AgAuCuIn (P3m1, no. 156); DFT-PBE; density of states within about 0.2 eV of the Fermi energy 0.230 states/eV per atom